Calculated properties

We ran r2SCAN meta-GGA on rhombohedral Cu$_3$VTeS$_3$ in R3m and found that its CBM effective mass is 2.20 m_0. When monoclinic LaMg$_9$Ag$_3$ in C2/m is calculated with r2SCAN meta-GGA, the rigidity modulus is 25.8 GPa, the modulus of elasticity is 66.3 GPa, the ν is 0.28, the mass density is 3.99 g/cm3, the bulk modulus −V(∂P/∂V) is 50.8 GPa and the A^U is 1.0.